CuHgI₅K₂ in No. 42 by DFT (PBEsol) → magnetization M 0.00 μ_B/atom
AlNaO₄Ti in No. 11, no spin by r2SCAN meta-GGA → shear modulus 49 GPa, Young's modulus E 126 GPa